DFT results

compound  symmetry  functional  N(E) within ~0.2 eV of EF [states/eV per atom]  DOS spin polarization near EF [%]  maximum spin magnetic moment on a single atom [Bohr magnetons]
orthorhombic NiCo3B2  Fmm2, #42  DFT-r2SCAN  0.673  -61.99  1.381